Compound; System; Method; Remark; Binding energy offset of the zirconium 3d5/2 photoemission peak from the substrate's own peak [eV]; Initial-state part of BE(Zr 3d5/2) − BE(substrate Zr 3d5/2) [eV]; Core-hole screening contribution to the Zr 3d5/2 BE shift relative to the substrate signal [eV]
hydroxylated monoclinic ZrO2(-111), with 4.5 bridging OH per nm²; "surface Zr atom (bonded to 6 O, and to Cl of the adsorbate; 1.2 Å below the adsorbate-free surface's top heavy atom) beside reacted SiH2Cl2 (split into SiH2 (on O) and 2 × Cl (on Zr)), coverage 0.75 per nm²"; r2SCAN ΔSCF on r2SCAN+rVV10 geometries; "its lab check passed, but had no case like this; other products may be lower; less sure for a transition metal in a compound"; 0.19; 0.13; 0.06